Simulation summary

interstitial In near the interface of amorphous Al2O3 on amorphous InGa3Zn2O8, 1.7 Å into the amorphous InGa3Zn2O8 from interface 1, bonded to 5 O at charge +3, bonded to 3 O + 1 Zn at charge +1 by hybrid DFT (HSE06) (remark: one site in one model; shallow levels aren't counted; includes a wider rearrangement of the stack) → stable charge with the Fermi level at the VBM of amorphous InGa3Zn2O8 3 e, stable charge with the Fermi level at the CBM of amorphous InGa3Zn2O8 1 e